First-principles data

TiN (001) in contact with VSi2 (11−21) was studied in r²SCAN+rVV10, where its ideal work of separation equals 2.01 J/m², its work of adhesion (capped at twice the metal surface energy) equals 2.01 J/m², its angle of contact equals 83 deg and its interfacial distance equals 2.14 Å.
Within r2SCAN, Al substituting for Ge at the NiGe(212)/Ge(001) interface (1.55×10¹⁴ cm⁻²) (remark: the Fermi level reaches a band edge; an idealized interface; this method failed its lab check) is found to have a Schottky barrier height change for electrons relative to the clean interface of 0.01 eV.
Within r²SCAN+rVV10, Pm-3m LaAlO3(110) on Fm-3m CoSi2(110) (remark: this method missed its lab check) is found to have a zero-frequency relative permittivity of the film's bulk crystal in the out-of-plane direction of 29.5 and a bulk high-frequency dielectric constant of the film material along the film normal of 4.48.
Within r²SCAN+rVV10, Cr (110) in contact with N-ended MoN (11−20) is found to have an interfacial distance of 0.83 Å.
Within dielectric-dependent PBE0, Y0.6Ga0.4O1.5/Si (remark: a learned potential made the glass; this method failed its lab check) is found to have a calculated dielectric film band gap (E_g) of 5.481 eV.
Within r²SCAN+rVV10, hexagonal BN (0001) on a rhombohedral RbSmS2 (0001) substrate is found to have an ideal work of separation of 0.20 J/m², a shortest interfacial contact distance of 3.14 Å and an interface dipole Δ of 0.49 eV.
Within r²SCAN+rVV10 with HSE06 band edges, orthorhombic Sr2Ge (001) deposited on TiO2 (112) (I41/amd) is found to have a valence band discontinuity ΔE_v (positive if higher in Sr2Ge) of 3.37 eV and a conduction band discontinuity ΔE_c (positive if higher in Sr2Ge) of 0.56 eV.
tetragonal MoSi2 (001) on a trirutile Bi2MgO6 (100) substrate was studied in r²SCAN+rVV10, where its shortest interfacial contact distance equals 1.57 Å and its interface dipole Δ equals -2.69 eV.
tetragonal Zr3Te (100) on a fcc Co (100) substrate was studied in r²SCAN+rVV10, where its ideal work of separation equals 3.05 J/m², its shortest interfacial contact distance equals 2.40 Å and its ΔΦ (Zr3Te relative to Co) equals -1.20 eV.
Within HSE06, NiSi(010) film on Si(001) substrate, Zr on the Ni site at the interface (1.69×10¹⁴ cm⁻²) (remark: another sort of site lies lower; a nearly equal site gives another shift; this method puts another site lower; a lone dopant may differ; an idealized interface; the same calculation in r2SCAN failed its lab check) is found to have a relative energy (Ni site in the 2nd atomic layer of NiSi vs. main interface site) of -0.19 eV, an energy of the impurity replacing Ni in the third atomic layer of NiSi with respect to the main interface site of 0.00 eV, an energy of the impurity replacing Si in the third atomic layer of NiSi with respect to the main interface site of -0.56 eV and an energy difference ΔE (Ni site in the bulk-like region of NiSi minus main interfacial site) of 1.51 eV.
the YRh–c-BN (001) interface was studied in r²SCAN with HSE06 band edges (remark: this method failed its lab check), where its Schottky barrier Φ_n equals 3.40 eV and its Schottky barrier Φ_p equals 2.38 eV.
1L MoTe2 on a Ni (100) electrode was studied in r²SCAN+rVV10 with HSE06 band edges (remark: this method failed a lab check: a barrier's change between two contacts, against spectra), where its Schottky barrier Φ_n equals 0.688 eV and its Schottky barrier Φ_p equals 0.688 eV.
Cu (001) in contact with quartz-type GeO2 (0001) was studied in r²SCAN+rVV10 (remark: this method failed a lab check: a work of adhesion's change between two substrates), where its ideal work of separation equals 0.46 J/m², its work of adhesion (capped at twice the metal surface energy) equals 0.46 J/m² and its angle of contact equals 140 deg.
Within r²SCAN+rVV10, orthorhombic SrZnO2 (001) on an orthorhombic BaGeO3 (001) substrate is found to have an ideal work of separation of 1.29 J/m², a shortest interfacial contact distance of 2.47 Å and an interface dipole Δ of 0.94 eV.
Within r²SCAN+rVV10, orthorhombic Pt2Ge3 (001) on a fcc Al (110) substrate is found to have an ideal work of separation of 2.05 J/m², a shortest interfacial contact distance of 2.48 Å and a ΔΦ (Pt2Ge3 relative to Al) of 0.51 eV.
Within r²SCAN+rVV10, tetragonal Zr3GeO8 (001) on a bcc Mo (100) substrate (remark: an idealized interface; this method failed its lab check) is found to have a clamped-ion inverse interface capacitance of -1.7 m²/F and an added EOT (electronic response only) of -0.6 Å.
Within r²SCAN+rVV10 with HSE06 band edges, cubic Rb2Se (110) deposited on tetragonal BaTe2 (112) is found to have a valence band discontinuity ΔE_v (positive if higher in Rb2Se) of -1.42 eV and a conduction band discontinuity ΔE_c (positive if higher in Rb2Se) of 0.13 eV.
Within a dielectric-dependent hybrid + spin-orbit coupling, a LaAlxLu1−xO3 (x = 0.5)/KTaxSb1−xO3 (x = 0.5) heterostructure, pseudomorphic on GdScO3(001) is found to have a valence band discontinuity ΔE_v (positive if higher in LaAl0.5Lu0.5O3) of 0.628 eV, a calculated band gap of LaAl0.5Lu0.5O3 of 6.550 eV and a calculated band gap of KTa0.5Sb0.5O3 of 5.156 eV.
Within r²SCAN+rVV10 with HSE06 band edges, Pmmn Cu3Al(021) on P63/m Si3N4(10-10) (remark: this method failed a lab check: a barrier's change between two metals on one substrate) is found to have a Schottky barrier Φ_n of 3.63 eV and a Schottky barrier Φ_p of 2.16 eV.
Within HSE06, Ge substituting for Si at the TiSi(010)/Si(110) interface (1.59×10¹⁴ cm⁻²) (remark: an idealized interface; the same calculation in r2SCAN failed its lab check) is found to have a Schottky barrier height for electrons, φ_Bn of 0.42 eV and a Φ_Bp of 0.73 eV.
the Pt–BAs (001) interface was studied in r²SCAN with HSE06 band edges (remark: this method failed a lab check: a barrier's change between two contacts on one III–V crystal; this method failed a lab check: a barrier's change between two nitrides or other such compounds on Si or Ge), where its Schottky barrier Φ_n equals 1.41 eV and its Schottky barrier Φ_p equals 0.36 eV.
pyrite-type PdAs2 (100) on a tetragonal Cu2CdSiTe4 (001) substrate was studied in r²SCAN+rVV10, where its shortest interfacial contact distance equals 2.42 Å and its interface dipole Δ equals 0.46 eV.
Within r²SCAN+rVV10, 1L phosphorene on a Sb (01-12) electrode is found to have an unrelaxed work of adhesion of 0.412 J/m², an interlayer distance of 3.345 Å, a contact work function of 4.300 eV and a sheet-induced vacuum level shift of 0.209 eV.
Within r²SCAN+rVV10 with HSE06 band edges, trigonal AlPO4 (0001) deposited on α-SeO2 (100) is found to have a valence band discontinuity ΔE_v (positive if higher in AlPO4) of 2.04 eV and a conduction band discontinuity ΔE_c (positive if higher in AlPO4) of 4.86 eV.